Simulation summary

Calculations on Bi(C) in carbon (Fd-3m) (neutral, 1 unpaired electron) with r2SCAN yield a nearest-neighbor Bi–C distance of 1.97 angstrom, a bond-stretching force constant k between Bi and its nearest C neighbor of 31.8 eV/Å², a bismuth–carbon separation for the 2nd through 4th closest neighboring carbon atoms of 1.98 angstrom and a Bi–C stretching force constant for the 2nd to 4th nearest C atoms of 29.4 eV/Å².